First-principles data

r2SCAN meta-GGA gives triclinic Sr₂V₂O₇ a calculated density of 4.04 g/cc, a formation energy ΔEcp relative to the most competing phases of -33 meV per atom and a cohesive energy of 6.02 eV per atom.
DFT (PBEsol) predicts that Pt3Bi4Te2 [P31m] has a calculated density of 11.92 g/cc, a formation energy ΔEcp relative to the most competing phases of 23 meV per atom and an electronic DOS g(EF) of 0.42 per eV per atom.
B3LYP gives triclinic Ca₇Zn₂₄PtO₃₂ [P1, No. 1] a calculated density of 4.93 g/cc.
r2SCAN+rVV10 gives tetragonal AgCuHgSnSe₄ [I4̄, No. 82] a calculated density of 6.47 g/cc, a formation energy ΔEcp relative to the most competing phases of 12 meV per atom and a cohesive energy of 3.08 eV per atom.
r2SCAN meta-GGA gives tetragonal VPd₆Au [P4/mmm, No. 123] a calculated density of 12.28 g/cc, a formation energy ΔEcp relative to the most competing phases of -8 meV per atom, a cohesive energy of 4.29 eV per atom and an electronic DOS g(EF) of 0.99 per eV per atom.
r2SCAN meta-GGA predicts that baryte (BaSO₄) has a calculated density of 4.45 g/cc, a formation energy ΔEcp relative to the most competing phases of -157 meV per atom and a cohesive energy of 5.18 eV per atom. Experiment gives it a density of 4.4 g/cm³ (barite, single crystal, 298 K) and a cohesive energy of 2929 kJ/mol (298 K, enthalpy of atomisation at 298.15 K).
r2SCAN+U gives Fe₂O(BO₃) warwickite [P2₁/c, No. 14] a calculated density of 4.44 g/cc and a formation energy ΔEcp relative to the most competing phases of 25 meV per atom.
r2SCAN meta-GGA predicts that rhombohedral Gd₂Fe₁₇C₃ [R3̄m, No. 166] has a calculated density of 7.81 g/cc, a formation energy ΔEcp relative to the most competing phases of 37 meV per atom, a cohesive energy of 5.06 eV per atom and an electronic DOS g(EF) of 0.50 per eV per atom.
r2SCAN+rVV10 predicts that monoclinic BaCa₁₅Bi₃₂O₆₄ [C2/m, No. 12] (treated as non-magnetic) has a calculated density of 7.33 g/cc and a cohesive energy of 4.56 eV per atom.
r2SCAN+rVV10 gives chalcopyrite BeSiAs₂ [I4̄2d, No. 122] a calculated density of 4.13 g/cc, a formation energy ΔEcp relative to the most competing phases of -118 meV per atom and a cohesive energy of 4.00 eV per atom.
r2SCAN meta-GGA gives monoclinic Nb₆C₅ a calculated density of 7.62 g/cc, a formation energy ΔEcp relative to the most competing phases of -64 meV per atom, a cohesive energy of 7.66 eV per atom and an electronic DOS g(EF) of 0.36 per eV per atom.
r2SCAN meta-GGA gives tetragonal TaFePd₆ [P4/mmm, No. 123] a calculated density of 12.28 g/cc, a formation energy ΔEcp relative to the most competing phases of -15 meV per atom, a cohesive energy of 5.00 eV per atom and an electronic DOS g(EF) of 0.35 per eV per atom.